r2SCAN run on Pd₄RhSr₂Sb₃ (P4̄m2, tetragonal) finished: reflectance at 450 nm = 32 %, reflectance at 550 nm = 52 %, reflectance at 633 nm = 60 %, reflectance at 650 nm = 61 %
r2SCAN run on Al₈Hf₃Sc (P3m1, trigonal) finished: reflectance at 450 nm = 56 %, reflectance at 550 nm = 58 %, reflectance at 633 nm = 56 %, reflectance at 650 nm = 56 %
r2SCAN run on BaMgIn (Pnma) finished: reflectance at 450 nm = 53 %, reflectance at 550 nm = 49 %, reflectance at 633 nm = 54 %, reflectance at 650 nm = 55 %
r2SCAN run on ZrSc₃N₃ (I4̄3m, cubic) finished: reflectance at 450 nm = 29 %, reflectance at 550 nm = 33 %, reflectance at 633 nm = 41 %, reflectance at 650 nm = 41 %
r2SCAN run on PdNi₂MgN (P4/mmm, tetragonal) finished: reflectance at 450 nm = 44 %, reflectance at 550 nm = 45 %, reflectance at 633 nm = 51 %, reflectance at 650 nm = 52 %
r2SCAN run on ScPd9Al2 (P4/mmm) finished: reflectance at 450 nm = 64 %, reflectance at 550 nm = 60 %, reflectance at 633 nm = 56 %, reflectance at 650 nm = 56 %
r2SCAN run on LaPd2Sn (Pnma) finished: reflectance at 450 nm = 47 %, reflectance at 550 nm = 52 %, reflectance at 633 nm = 56 %, reflectance at 650 nm = 56 %
r2SCAN run on Ca3Mg9Zn2 (Immm) finished: reflectance at 450 nm = 72 %, reflectance at 550 nm = 76 %, reflectance at 633 nm = 79 %, reflectance at 650 nm = 79 %
r2SCAN run on InMg₂Ba₃ (Cmmm, orthorhombic) finished: reflectance at 450 nm = 50 %, reflectance at 550 nm = 56 %, reflectance at 633 nm = 58 %, reflectance at 650 nm = 58 %
r²SCAN+rVV10 run on Pd3PtIn2Te6 (P-3m1) finished: reflectance at 450 nm = 58 %, reflectance at 550 nm = 63 %, reflectance at 633 nm = 63 %, reflectance at 650 nm = 63 %
r2SCAN run on Zn₁₀Au₄Ag (R3̄m, rhombohedral) finished: reflectance at 450 nm = 64 %, reflectance at 550 nm = 78 %, reflectance at 633 nm = 78 %, reflectance at 650 nm = 80 %
r2SCAN run on La2PtCuSn4 (Amm2) finished: reflectance at 450 nm = 51 %, reflectance at 550 nm = 51 %, reflectance at 633 nm = 55 %, reflectance at 650 nm = 56 %
r2SCAN run on RhCr₂C (R3m, rhombohedral) finished: reflectance at 450 nm = 63 %, reflectance at 550 nm = 66 %, reflectance at 633 nm = 68 %, reflectance at 650 nm = 68 %
r2SCAN run on Nb3V2Rh (Cmmm) finished: reflectance at 450 nm = 57 %, reflectance at 550 nm = 60 %, reflectance at 633 nm = 64 %, reflectance at 650 nm = 65 %
r2SCAN run on CaCu2P4 (Fddd) finished: reflectance at 450 nm = 44 %, reflectance at 550 nm = 42 %, reflectance at 633 nm = 38 %, reflectance at 650 nm = 38 %
r2SCAN run on SnAuYCa (F4̄3m, cubic) finished: reflectance at 450 nm = 52 %, reflectance at 550 nm = 51 %, reflectance at 633 nm = 50 %, reflectance at 650 nm = 48 %
r2SCAN run on RhW₃V₄ (Pmmm, orthorhombic) finished: reflectance at 450 nm = 56 %, reflectance at 550 nm = 60 %, reflectance at 633 nm = 65 %, reflectance at 650 nm = 66 %
r2SCAN run on In₂CuLa₂ (C2/m, monoclinic) finished: reflectance at 450 nm = 48 %, reflectance at 550 nm = 53 %, reflectance at 633 nm = 53 %, reflectance at 650 nm = 53 %
r2SCAN run on Al₄W₂Sc (I4/mmm, tetragonal) finished: reflectance at 450 nm = 46 %, reflectance at 550 nm = 46 %, reflectance at 633 nm = 53 %, reflectance at 650 nm = 52 %
r2SCAN run on Rh₄CaP₂ (P4₂/mnm, tetragonal) finished: reflectance at 450 nm = 61 %, reflectance at 550 nm = 63 %, reflectance at 633 nm = 63 %, reflectance at 650 nm = 63 %
r2SCAN run on Mg₈LaSr₃ (R3m, rhombohedral) finished: reflectance at 450 nm = 48 %, reflectance at 550 nm = 71 %, reflectance at 633 nm = 76 %, reflectance at 650 nm = 75 %
r2SCAN run on In5Sb (Cmmm) finished: reflectance at 450 nm = 85 %, reflectance at 550 nm = 86 %, reflectance at 633 nm = 85 %, reflectance at 650 nm = 85 %
r2SCAN run on Sn₂In₂BaLi₂ (R3̄m, rhombohedral) finished: reflectance at 450 nm = 55 %, reflectance at 550 nm = 51 %, reflectance at 633 nm = 55 %, reflectance at 650 nm = 55 %
r2SCAN run on ordered Hf₂In₀.₅Al₀.₅C (P6̄m2, hexagonal) finished: reflectance at 450 nm = 44 %, reflectance at 550 nm = 47 %, reflectance at 633 nm = 49 %, reflectance at 650 nm = 49 %